{"compound": "O vacancy near the interface of ZrO₂/SiO₂ on the Si(001) substrate", "system": "0.8 Å into the a-SiO₂ layer from interface 3, its second interface with ZrO₂, bonded to 1 Si and 2 Zr", "method": "TASK", "remark": "one site in one model; a nearby site is lower; a lower state of another sort isn't counted; not converged with the cell's size; the same calculation in HSE06 missed its lab check", "thermodynamic charge-state transition energy (+2/0) from the top of the silicon valence band [eV]": 0.17}